First-principles data

* Ca2TiSnO6 (P4/mmm): SevenNet-l3i5 (machine-learned potential) E_f -2.6 eV/atom
* Al2B4N5As (P3m1): LDA (remark: doubtful: it includes the strain energy of another functional's geometry) E_f -0.9 eV/atom
* NaBiSSe (I41md): PBE E_f -0.7 eV/atom
* Co2Pt2SiGe (Pm): PBE E_f -0.4 eV/atom
* AgBr (F-43m): PBEsol E_f -0.4 eV/atom [observed: AgBr (Fm-3m): formation enthalpy = -100.4 kJ/mol, or -0.5203 eV/atom (298.15 K)]
* ZrGeO4 (Cmmm): PBE E_f -2.4 eV/atom
* Ga2AlN3 (P63mc): PET-OMAD-S+D3(BJ) (machine-learned potential) E_f -1.0 eV/atom
* BiSbTe3, two-dimensional structure: PET-OMat-S (machine-learned potential) E_f -0.2 eV/atom
* Cd3PSb (Cmme): RPBE (remark: doubtful: it relaxed to a cell whose proportions differ from the given one's by over 8%) E_f 0.1 eV/atom
* ZnAg2Sn (Fm-3m): PBEsol E_f 0.1 eV/atom
* EuSiSb2 (P3m1): PBEsol E_f 0.0 eV/atom
* InAl2BAs4 (R3m): PET-MAD-S 1.6 (machine-learned potential) E_f -0.2 eV/atom
* RuNiSi4 (P4/mmm): PBEsol E_f -0.4 eV/atom
* GaAl7N8 (Cm): r2SCAN (remark: doubtful: it includes the strain energy of another functional's geometry) E_f -1.6 eV/atom
* FeCo2NiB4 (Pm): revPBE (remark: doubtful: it includes the strain energy of another functional's geometry) E_f -0.3 eV/atom
* HfTaMoC3 (P-3m1), 0% unlike-species pairs, P-3m1 ordering: MACE-MPA-0 (machine-learned potential) E_f -0.5 eV/atom
* TaSi2Ge3 (P3m1): PET-OMat-S (machine-learned potential) E_f 0.4 eV/atom
* Ti3V2Ge3 (P63/mcm): SCAN (remark: doubtful: it includes the strain energy of another functional's geometry) E_f -0.7 eV/atom
* HfPtSe4 (P2/m): PBE+rVV10L (remark: doubtful: it includes the strain energy of another functional's geometry) E_f -0.8 eV/atom
* Ti2ZrMoC4 (C2/m): r2SCAN E_f -0.8 eV/atom
* ordered Ta0.5Nb0.5Si (R-3m): PBEsol E_f -0.2 eV/atom
* NiPtGeSi (Pm): MACE-MPA-0 (machine-learned potential) E_f -0.5 eV/atom
* LaScO3 (P3m1): SevenNet-l3i5+D3(BJ) (machine-learned potential) E_f -3.4 eV/atom
* Zr2CN (R-3m): optB88-vdW (remark: doubtful: it includes the strain energy of another functional's geometry) E_f -1.5 eV/atom